Computed values

DFT (PBEsol) predicts that Pt at the Si position (PtSi) in zincblende Ge0.5Si0.5 [F-43m, No. 216] (ordered model, neutral) (remark: rough, as its electronic state depends on the k-points; rough, as an atom is too loosely held to be harmonic; the force constants are rough) has a Pt–Ge bond-stretching force constant (4 nearest Ge neighbours) of 8.3 eV/Å².